MoW₃Se₁₂ (P4, #75)
functional: HSEsol
remark: doubtful: it includes the strain energy of another functional's geometry
formation energy referenced to the P4/ncc phases of WSe₃ and MoSe₃: -0.549 meV per atom

MoWSe₆ (P4cc, #103)
functional: PBE
remark: doubtful: it includes the strain energy of another functional's geometry
formation energy referenced to the P4/ncc phases of WSe₃ and MoSe₃: -0.692 meV per atom